Calculations on a four-coordinate vacancy with one La neighbor in the polar phase of HfO2 at a relative chemical potential Δμ(O) of −2.6 eV with VASP (HSE06 single points, Freysoldt) yield a relaxation energy of the first electron of 1.29 eV and an optical depth of the first electron of 3.41 eV.